hexagonal Laves phase ZrV2: calculated and measured properties

Lattice constant a: calculated: r2SCAN meta-GGA 5.254 Å | experiment: 5.288 Å (hexagonal); 5.29 Å (C14)
Lattice constant c: calculated: r2SCAN meta-GGA 8.216 Å | experiment: 8.65 Å (MgZn2 type (C14))